{"formula": "CsCuMnSe₃", "sg": "P2₁/m, monoclinic", "xc": "r2SCAN+rVV10", "Js [T]": 0.24, "spin polarisation at the Fermi level [%]": 78}
{"formula": "ScMgPd₂Al₂", "sg": "P3̄m1, trigonal", "xc": "r²SCAN", "Sc 3d PDOS at EF (states/eV/Sc atom)": 0.99, "Pd 4d PDOS at EF (states/eV/Pd atom)": 0.18, "Al 3p PDOS at EF (states/eV/Al atom)": 0.53}
{"formula": "Y6C2NTe3", "sg": "C2/m", "xc": "r²SCAN", "Y 4d electron count per atom (filled states)": 1.8, "occupied Y 4d band center relative to the Fermi level [eV]": -3.07, "C 2p electron count per atom (filled states)": 3.4, "occupied C 2p band center relative to the Fermi level [eV]": -2.06, "N 2p electron count per atom (filled states)": 4.2, "occupied N 2p band center relative to the Fermi level [eV]": -3.33}
{"formula": "CsZnSbTe₃", "sg": "Cmcm, orthorhombic", "xc": "r2SCAN+rVV10", "nearest-neighbour Zn–Te distance [Å]": 2.64, "nearest-neighbour Sb–Te distance [Å]": 3.02, "nearest-neighbour Cs–Te distance [Å]": 3.84}
{"formula": "CaLaAu", "sg": "P6̄2m, hexagonal", "xc": "r²SCAN", "La 5d electron count per atom (filled states)": 2.5, "occupied La 5d band center relative to the Fermi level [eV]": -1.38, "La 4f electron count per atom (filled states)": 0.1, "occupied La 4f band center relative to the Fermi level [eV]": -1.50, "Au 5d electron count per atom (filled states)": 9.7, "occupied Au 5d band center relative to the Fermi level [eV]": -4.79}
{"formula": "Cs₃Ho₂Br₉", "sg": "R3̄c, rhombohedral", "xc": "r2SCAN+rVV10", "average Bader charge of Cs [e]": 0.87, "average Bader charge of Ho [e]": 2.00, "average Bader charge of Br [e]": -0.73}
{"formula": "KNiRuCl₆", "sg": "P312, trigonal", "case": "ruthenium-99 Mössbauer spectra", "xc": "r2SCAN+rVV10", "Ru isomer shift relative to Ru metal [mm/s]": -0.64, "signed quadrupole coupling constant (QCC) of Ru [mm/s]": -1.54, "Vzz(Ru) [×10²¹ V/m²]": -19.9, "ruthenium electric field gradient (EFG) asymmetry parameter": 0.24}
{"formula": "LiTl₂VBr₆", "sg": "P1̄, triclinic", "xc": "r2SCAN+U+rVV10", "volume per atom [Å^3/atom]": 28.2}
{"formula": "NaSO₂", "sg": "P2/c, monoclinic", "xc": "r²SCAN", "remark": "elastically unstable", "elastic tensor component C46 [GPa]": 14.5}
{"formula": "NH4InCl4", "sg": "I41/a", "xc": "HSE", "calculated direct band gap [eV]": 5.11, "calculated fundamental gap including spin–orbit effects [eV]": 5.08}
{"formula": "Y₅Sb₃", "sg": "Pnma, orthorhombic", "xc": "r2SCAN+rVV10", "nearest-neighbour Y–Sb distance [Å]": 2.99}
{"formula": "CaSc₂Pd₉", "sg": "R3̄m, rhombohedral", "xc": "r²SCAN", "formation energy per atom [eV atom⁻¹]": -0.58}
{"formula": "TlTmGeCl6", "sg": "P312", "xc": "r2SCAN+rVV10", "energy separation ΔE to the next valence band [eV]": 1.12}
{"formula": "Y₆Ge₂C", "sg": "P2₁/c, monoclinic", "xc": "r²SCAN", "electronic density of states at the Fermi level N(EF) [per eV per atom]": 0.59}
{"formula": "TiTaNb₃", "sg": "C2/m, monoclinic", "xc": "r²SCAN", "elastic tensor component C44 [GPa]": 52.5, "elastic tensor component C55 [GPa]": 49.1, "elastic tensor component C66 [GPa]": 21.0, "elastic tensor component C15 [GPa]": -1.9, "elastic tensor component C25 [GPa]": 2.1, "elastic tensor component C35 [GPa]": 2.6}
{"formula": "HfTi3Ru2", "sg": "P4/mmm", "xc": "r²SCAN", "electronic density of states N(EF) with SO coupling [per eV per atom]": 0.67, "cohesive energy with SOC [eV atom⁻¹]": 5.89}